First-principles data

Q: What does r2SCAN give for Nb12Ga3Sn [Pmmm, #47]?
A: The atomic volume is 17.6 Å³ per atom.